Simulation summary

rutile TiO<sub>2</sub>, Co dopant on a Ti site (CoTi), charge -1, spin 2, about D2h symmetry, nucleus: Ti with 6 O at 1.94 to 1.99 Å, 3.55 Å from the atom with the most spin, mean of 4 alike by DD-PBE0 on HSE06 geometries (remark: not checked against measurements; the ground state is unsure) -> quadrupole coupling eQVzz/h of ⁴⁷Ti -18.8 MHz